* CsCuO (Cmcm): DFT-HSE06 calculated energy band gap 2.40 eV
* Ni2Si3 (P63/mmc), N interstitial defect: DFT-r2SCAN relaxation volume of one N interstitial 10.4 Å3, net cell magnetic moment change ΔM for one added N atom 0.00 μ_B
* VBe16Sn7Ge8As32 (P-4): DFT-r2SCAN bulk modulus K 72 GPa
* MoSi (P4/nmm), dilute Ca impurity: DFT-r2SCAN dilute heat of solution of Ca 3.24 eV, E_sol(Ca) at the solubility limit 3.90 eV, change in supercell volume due to one Ca atom 11.7 Å3
* Ba2SnTe3 (P-3m1), neutral vacancy on the Ba sublattice: r2SCAN+rVV10 change in net spin moment caused by a single vacancy 0.00 μ_B
* Ba2LaAg5Se6 (C2/m): r2SCAN+rVV10 shear modulus μ 21 GPa, modulus of elasticity in tension 55 GPa
* BiSc6Se4 (Cmcm): r2SCAN+rVV10 E_f -1.50 eV atom⁻¹
* Tb2AgZn(110) surface (P4/mmm): r2SCAN+rVV10 surface energy σ 1.32 J/m^2
* Sr2NiTeO6 (P-1), (101) surface: DFT-r2SCAN surface energy σ 1.11 J/m^2
* Zr5Te4 (I4/m), (110) surface, slab: large: the study of adsorption in BEEF-vdW (on RPBE's structures) BEEF-vdW ensemble uncertainty in the H adsorption energy 0.14 eV, BEEF-vdW ensemble uncertainty in the N adsorption energy 0.48 eV, spread of the difference between the H* and N* binding energies across the BEEF-vdW ensemble 0.35 eV
* ordered In0.75Al0.25As (I-42m): r2SCAN+rVV10 net magnetic moment μ 0.00 μB per atom
* ScZrP (Pnma): DFT-r2SCAN E_f -1.15 eV atom⁻¹
* L21 Fe2TiGa: DFT-r2SCAN maximum local moment m_max 2.56 μ_B, saturation magnetisation μ_0M_s 0.81 T, unsigned degree of spin polarisation at E_F 67 %
* Zr2Co2Pb (Cmmm): DFT-r2SCAN theoretical density 9.22 g cm⁻³, formation energy with respect to competing phases 36 meV/atom, atomization energy per atom 4.99 eV atom⁻¹, total density of states (TDOS) at E_F 0.65 per eV per atom
* Ba2SrV2O8 (R3m): DFT-r2SCAN E_f -3.13 eV atom⁻¹
* MnPt2Se6 (P-31m): r2SCAN+rVV10 sliding energy barrier 3.26 meV/Å²
* CaIr2GaGe (I4mm): DFT-r2SCAN volume per atom 18.0 A^3/atom
* CuAlSnSe4 (I-4): DFT-r2SCAN bulk modulus K 39 GPa
* InGa15Te8Se32 (I-4): HSEsol net magnetic moment μ 0.00 μB per atom
* Y16TiRh15 (Fm-3m), dilute Ti impurity: DFT-r2SCAN (remark: with the Ti on Y) dissolution energy of the dopant -0.45 eV, dopant ΔH_sol at saturation 0.61 eV, impurity relaxation volume Ω_rel -10.1 Å3, binding energy of the impurity-vacancy pair -0.03 eV
* Ba3ZrO5 (I4/mcm): r2SCAN+rVV10 volume per atom 18.4 A^3/atom
* AlSb (F-43m): the study of doping limits (r2SCAN, against HSE06's band edges) n-type pinning energy below the CBM -0.05 eV
* Ba15Cu8SnO24 (C2): r2SCAN+U E_f -2.16 eV atom⁻¹
* Ca2HfO4 (Pbam): a learned potential, on slabs that it relaxed and DFT didn't Wulff-averaged surface energy from slabs optimized by a machine learning interatomic potential without DFT relaxation 1.35 J/m^2, percentage area of the dominant form in the equilibrium habit, from slabs optimised with a machine-learned interatomic potential and not DFT 32 %, flatness of the Wulff polyhedron based on surface slabs relaxed only with a machine-learned force field 1.003, Wulff shape elongation (MLIP-relaxed slabs, no DFT relaxation) 1.26, sphericity of the equilibrium crystal shape from slabs relaxed with a machine-learning potential rather than DFT 0.92
* Sr24Hf5ZrO36 (P-3): r2SCAN0 E_f -3.22 eV atom⁻¹
* Li4PdSn(10-11) surface (P3m1): DFT-r2SCAN surface energy σ 0.69 J/m^2
* Hf2Ni2Hg (Cmmm): DFT-r2SCAN net magnetic moment μ 0.00 μB per atom
* Mn2FeAl3 (P4/mmm), (103) surface: DFT-r2SCAN work function 4.60 eV
* Cs2TeO4 (Pnma): the study of doping limits (r2SCAN, against HSE06's band edges) p-type doping limit above the VBM 2.61 eV
* BaZnSiO4 (P63): DFT-r2SCAN theoretical density 4.70 g cm⁻³, formation energy with respect to competing phases 10 meV/atom, atomization energy per atom 5.59 eV atom⁻¹
* Hf2RuOs(110) surface (Fm-3m): r2SCAN+rVV10 work function 4.54 eV
* Rb2Ti2O5 (C2/m): DFT-r2SCAN shear modulus μ 34 GPa, modulus of elasticity in tension 87 GPa